Computed values

Within optB88-vdW, a neutral Sn vacancy defect (Vac_Sn) (next to 4 Ge) in Si5Ge3Sn2 [Cm, monoclinic] (pure-element reservoirs, 30-atom supercell) (remark: doubtful: it includes the strain energy of another functional's geometry) is found to have an E_f of 1.64 eV.
Within PET-OMat-S (machine-learned potential), the (11-20) facet of Mo3MnGa2C2 [P3m1, trigonal] (d_slab = 4.5 Å) is found to have an E_surf of 2.18 J m⁻².
Hf2Zr2C3 [P-1, triclinic] was studied in MACE-MPA-0 (machine-learned potential), where its incompressibility equals 193 GPa.
The (10-10) facet of ZrTa2 [P63/mmc, hexagonal] (d_slab = 14.4 Å) was studied in LDA, where its calculated bandgap equals 0.00 eV.
P at the C position (P_C) (site 1 of 8) in Zr3NbSi4C8 [Pm, monoclinic] (1/16 substitution) was studied in r²SCAN-L, where its density of electronic states g(E) within roughly 0.4 eV on either side of the Fermi level equals 0.275 states/eV per atom.
Within HISS, neutral antisite Ru on the Ge sublattice (Ru_Ge) in BaRu2Ge2 [Fddd, orthorhombic] (periodic cell with 30 atoms) is found to have a density of electronic states g(E) within roughly 0.4 eV on either side of the Fermi level of 0.236 states/eV per atom.
The (100) surface of BaMg2AuSi [I4mm] (4.5 Å film) was studied in optB88-vdW (remark: doubtful), where its density of electronic states g(E) within roughly 0.2 eV on either side of the Fermi level equals 0.702 states/eV per atom.
Within SCAN0, P substituting for N (5-fold site) in Li4Sr3Ge2N6 [C2/m] (1 in 18) is found to have a calculated widest band gap in the vicinity of the Fermi level of 4.119 eV and a calculated electronic gap between occupied and empty levels of 4.119 eV.